Computed values

Crystal; Symmetry; Case; Method; Density of states N(E) averaged over approximately E_F ± 0.4 eV [states/eV per atom]
TiPt2S2Se4; P3m1; neutral Se-on-Pt antisite (next to 3 S and 3 Se), 36-atom cell; GFN1-xTB (tight binding); 0.801